## HCOOH* → CHOH* + O* on Ru(0001) precovered with 4.9 C$_2$H$_5$/nm², slab area 1.02 × 10⁻¹⁴ cm² per cell
harmonic transition-state theory on RPBE//rev-vdW-DF2 results
remark: the layer has a lower arrangement that the search missed; the barrier may be too high, as the path starts above the reactants' lowest state; the search may have missed a lower arrangement of the layer
base-10 logarithm of the reaction probability per incident gas molecule at 300 °C, if not blocked by the layer: -20.2

## reaction MoCp2Cl2* → MoCp2Cl* + Cl* on Mo(110) precovered with 11.4 O per nm², slab area 1.75 × 10⁻¹⁴ cm² per cell
harmonic transition-state theory on RPBE//rev-vdW-DF2 results
remark: the layer has a lower arrangement that the search missed; the barrier may be far too high, as the path may not begin at the reactant's lowest pose; the layer rearranges into a higher form than its reference, and a lower one may exist; any barrier to entering the layer is left out; no saddle was found on the path; may be too fast, as any rise to the separated fragments isn't counted
base-10 logarithm of the reaction probability per incident gas molecule at 300 °C, if not blocked by the layer: -1.6

## reaction Ir(C2H4)2(acac)* → Ir(C2H4)2* + acac* on Ir(211) precovered with 2.2 Si per nm², 1.82 nm² cell, acac: acetylacetonate
harmonic transition-state theory on optB88-vdW//rev-vdW-DF2 results
remark: the same calculation in rev-vdW-DF2 missed its lab check on clean surfaces' barriers; may be too fast, as any rise to the separated fragments isn't counted
log10 of the reaction probability per gas-surface collision at 300 °C: 0.0